First-principles data

Calculations on Ni substituting for Cu in Be8Cu2MgCd (P-4m2) (1 in 8) with DFT (r2SCAN) yield a N(E) within ~0.4 eV of EF of 0.147 states/eV per atom. With DFT-PBEsol, we obtain for the point defect In_{Sn} in Ni₃Cd₂Sn₂ (No. 12) (25% In-doped) a N(E) within ~0.4 eV of EF of 0.639 states/eV per atom. With DFT-PBE, we obtain for the point defect Ga_{Li} in LiPt₆Pd (No. 123) (1/4 substitution) a N(E) within ~0.4 eV of EF of 1.058 states/eV per atom. With rev-vdW-DF2, we obtain for MoPtTe₄ (No. 187) a N(E) within ~0.4 eV of EF of 0.470 states/eV per atom. With DFT (r2SCAN), we obtain for LiMg₆MnO₈ (No. 123) a N(E) within ~0.4 eV of EF of 0.032 states/eV per atom, a spin polarization near the Fermi level of 99.88 % and a largest local spin magnetic moment μ_spin of 3.315 μ_B. With PBE+D3(BJ), we obtain for the point defect V_{Se}⁰ (site 4 of 6) in HfTaSe₃Te (No. 6) (24-atom simulation cell) a N(E) within ~0.4 eV of EF of 0.499 states/eV per atom. Calculations on the point defect Sb_{Sn} in ordered Sn₀.₂₅Si₀.₂₅Ge₀.₅ (No. 156) (+2% biaxial strain in the (0001) plane, 1/9 doping) with DFT-PBE (remark: doubtful) yield a N(E) within ~0.4 eV of EF of 0.137 states/eV per atom. Calculations on Cs2CuF6 (Fm-3m) with DFT-PBEsol (remark: doubtful) yield a N(E) within ~0.4 eV of EF of 0.342 states/eV per atom and a spin polarization near the Fermi level of 81.14 %. With DFT-PBEsol, we obtain for the point defect Ni_{Ir} in A15 Mo₃Ir (1/8 substitution) a N(E) within ~0.4 eV of EF of 1.060 states/eV per atom. Calculations on lithium osmate (No. 167) with DFT (r2SCAN) yield a N(E) within ~0.4 eV of EF of 0.552 states/eV per atom. Calculations on ordered EuSe₀.₅S₀.₅ (No. 123) with PW91 (remark: doubtful) yield a N(E) within ~0.4 eV of EF of 0.829 states/eV per atom and a spin polarization near the Fermi level of 80.80 %. With r2SCAN+D3(BJ), we obtain for the point defect Nb_{Hf} (next to 4 Se and 2 Te) in ordered HfTe₀.₅Se₁.₅ (No. 164) (25% Nb-doped) a N(E) within ~0.4 eV of EF of 0.304 states/eV per atom. With PW91, we obtain for IrCuAl2 (Pmmm) (under -3% of biaxial strain in the (100) plane) a N(E) within ~0.4 eV of EF of 0.331 states/eV per atom. With LAK, we obtain for iridium (remark: doubtful: the average over energy may be far from the value at the Fermi level itself, and can even change the other way) a N(E) within ~0.4 eV of EF of 0.789 states/eV per atom. With DFT (r2SCAN), we obtain for the point defect Nb_{Zr} (site 1 of 2) in ordered Hf₀.₂₅Zr₀.₅Ti₀.₂₅Si (No. 6) (25% Nb-doped) a N(E) within ~0.4 eV of EF of 0.340 states/eV per atom. With DFT-PBE, we obtain for a neutral Cu vacancy (8-fold site) in Cu3Se2 (Cm) (30-atom cell) (remark: doubtful) a N(E) within ~0.4 eV of EF of 0.614 states/eV per atom. With DFT-PBEsol, we obtain for the point defect Cd_{Al} (4-fold site) in PtZnGa₂Al₂ (No. 160) (12.5% Cd-doped) a N(E) within ~0.4 eV of EF of 0.321 states/eV per atom. Calculations on the point defect Hᵢ⁰ in fcc titanium (27-atom simulation cell) with DFT-PBEsol yield a N(E) within ~0.4 eV of EF of 1.571 states/eV per atom. Calculations on Pb substituting for Sb in GdSb (Fm-3m) (1 in 16) with DFT (r2SCAN) yield a N(E) within ~0.4 eV of EF of 0.193 states/eV per atom, a spin polarization near the Fermi level of -0.57 % and a largest local spin magnetic moment μ_spin of 7.041 μ_B. With DFT (r2SCAN), we obtain for the point defect V_{Sn}⁰ (next to 2 Si and 2 Sn) in ordered Si₀.₅Sn₀.₅ (No. 40) (48-atom simulation cell) a N(E) within ~0.4 eV of EF of 0.358 states/eV per atom. With WC, we obtain for ZrAlN₂ (No. 164) a N(E) within ~0.4 eV of EF of 0.243 states/eV per atom. With DFT-PBE, we obtain for a neutral C vacancy (site 7 of 7) in Sn2Si6C7Ge (P3m1) (48-atom cell) a N(E) within ~0.4 eV of EF of 0.186 states/eV per atom. With DFT-PBE, we obtain for the point defect Cu_{Fe} in FePt₂Ni (No. 123) (25% Cu-doped) a N(E) within ~0.4 eV of EF of 0.863 states/eV per atom, a spin polarization near the Fermi level of -34.82 %, a net spin magnetic moment per cell of 15.24 μ_B and a largest local spin magnetic moment μ_spin of 3.139 μ_B. Calculations on the point defect Te_{S} in V₅S₄ (No. 87) (1/12 substitution) with DFT (r2SCAN) yield a N(E) within ~0.4 eV of EF of 0.619 states/eV per atom.